Computed values

compound & space group & system & functional & result \\
\hline
rhombohedral Rh$_{4}$Sb$_{3}$Te$_{5}$ & R3 & - & r²SCAN+rVV10 & shear modulus 68 GPa; Young's modulus 170 GPa \\
tetragonal MgFe$_{2}$Rh$_{4}$Hg$_{2}$H & I4/mmm & - & r²SCAN & formation energy -0.22 eV/atom \\
tetragonal Ba$_{6}$Mg$_{21}$Al$_{2}$ & I4/mmm & - & r²SCAN & density 2.71 g/cm³; energy above competing phases 8 meV/atom; cohesive energy 2.01 eV/atom; states at Fermi level 0.52 per eV per atom \\
tetragonal ordered Ge$_{0.2}$Si$_{0.8}$P & P4$_{2}$/m & - & r²SCAN & magnetic moment 0.00 μB/atom \\
orthorhombic GaSi$_{7}$Te$_{2}$ & Cmc2$_{1}$ & - & r²SCAN+D4 & volume 24.3 Å³/atom \\
orthorhombic ZrFeSi & Pnma & - & r²SCAN & formation energy -0.70 eV/atom \\
rhombohedral BiInF$_{6}$ & R$\bar{3}$ & (01$\bar{1}$2) face, atoms: as cut & r²SCAN+rVV10 & semilocal ionisation energy 10.27 eV; semilocal electron affinity 5.49 eV \\
Y7Cu16Sc8GaTe32 & P1 & - & HSEsol & computed band gap 0.81 eV \\